DFT results

Compound & Space group & Case & Method & Remark & γ$_{surf}$ [J m-2] \\
\hline
Tl4InBr5 & I4/m & (110) surface, 14.6 Å film & PET-MAD-S 1.6 (machine-learned potential) & - & 0.1 \\
PtCoZr$_{4}$ & P4/mcc & (101) slab, 8.3-Å-thick slab & HSE06 & doubtful: it includes the strain energy of another functional's geometry & 1.8 \\
AlCu$_{6}$Co & R$\bar{3}$m & (11$\bar{2}$0) slab, 8.0-Å-thick slab & r2SCAN & - & 1.7 \\
HfPd4Zn5 & P4/mmm & (101) surface, 6.0 Å film & HSE06 & doubtful: it includes the strain energy of another functional's geometry & 1.6 \\
Ga$_{3}$CrTi$_{4}$ & I4/mmm & (100) slab, 10.7-Å-thick slab & r2SCAN & - & 1.9 \\
Zn$_{4}$CdO$_{5}$ & I$\bar{4}$ & (100) slab, 14.7-Å-thick slab & optPBE-vdW & doubtful: it includes the strain energy of another functional's geometry & 1.5 \\
CuAg$_{4}$ & I4/m & (110) slab, 13.4-Å-thick slab & HSE12 & doubtful: it includes the strain energy of another functional's geometry & 1.0 \\
ZnTl$_{2}$F$_{4}$ & I4/mmm & (100) slab, 6.2-Å-thick slab & PBEsol & - & 0.3 \\
Au$_{2}$CoLa$_{5}$ & Pbam & (010) slab, 12.4-Å-thick slab & r2SCAN & - & 0.8 \\
In$_{2}$Sc$_{3}$Se$_{6}$ & C2/m & (010) slab, 5.8-Å-thick slab & HSEsol & doubtful: it includes the strain energy of another functional's geometry & 0.9 \\
Mg2RuSn & P63/mmc & (11-20) surface, 9.1 Å film & PBEsol & - & 1.2 \\
PdFr$_{2}$H$_{6}$ & Fm$\bar{3}$m & (110) slab, 6.4-Å-thick slab & PBEsol & - & 0.1 \\
InCoTi$_{2}$ & C2/m & (100) slab, 18.5-Å-thick slab & LDA & doubtful: it includes the strain energy of another functional's geometry & 1.9 \\
CsIO$_{3}$ & Pmn2$_{1}$ & (110) slab, 15.0-Å-thick slab & r2SCAN & - & 0.3 \\
IrMo & P4/mmm & (110) slab, 5.8-Å-thick slab & PBEsol & - & 3.6 \\
GaNiF$_{6}$ & R$\bar{3}$ & (10$\bar{1}$0) slab, 5.6-Å-thick slab & PBEsol & - & 0.6 \\